DFT results

trigonal BaBePH (No. 156); r²SCAN; E<sub>f</sub> -0.81 eV/atom
w-BN, under uniaxial strain of -1.2% in the [1-100] direction; HSE; calculated band gap 6.56 eV; vs experiment: unstrained BN (phase not stated): band gap = 6.4 eV (300 K, indirect)
monoclinic SiBr<sub>2</sub>Cl (No. 12), under 2 GPa; LDA (remark: without LO-TO splitting); top zone-centre optical mode 598 1/cm
LaMn2SbAs (Cmcm); r²SCAN (remark: doubtful); average volume per atom 22.8 Å³/atom
monoclinic AsS<sub>2</sub> (No. 12); r2SCAN+D3(BJ); average volume per atom 20.7 Å³/atom
cubic MgTiIr<sub>2</sub> (No. 225); PET-OMAD-S (machine-learned potential); longitudinal sound velocity v<sub>l</sub> (polycrystalline) 5.116 km/s; transverse elastic wave velocity in the polycrystal 2.841 km/s; Debye temperature from elastic wave velocities 387.4 K
rhombohedral ordered Mg<sub>0.5</sub>Cd<sub>0.25</sub>Zn<sub>0.25</sub>O (No. 160); LDA; reciprocal of the direction-averaged inverse hole effective mass 1.129 m_0
CdZn3SeTeS2 (Amm2); PET-MAD-S 1.6 (machine-learned potential); VRH shear modulus G 25.27 GPa; polycrystalline Young's modulus (Hill) 66.32 GPa; maximum zone-centre phonon frequency ω<sub>max</sub> of the modelled cell 291.6 1/cm; mixing energy relative to CdZn<sub>3</sub>SeTe<sub>3</sub> and CdZn<sub>3</sub>SeS<sub>3</sub> in the Amm2 structure 5.909 meV atom⁻¹; VRH Poisson's ratio 0.312; longitudinal sound velocity v<sub>l</sub> (polycrystalline) 4.289 km/s
BaRu2O6 (P-31m); SevenNet-l3i5 (machine-learned potential) (remark: without LO-TO splitting); top zone-centre optical mode 594 1/cm
In2SnS (I-42d); GGA-PBEsol (remark: without LO-TO splitting); top zone-centre optical mode 227 1/cm
beta-BaHfP<sub>2</sub>O<sub>8</sub>; r2SCAN+D3(BJ); E<sub>f</sub> -3.12 eV/atom
orthorhombic YScSn<sub>2</sub> (No. 38); MS-B86bl; E<sub>f</sub> -0.74 eV/atom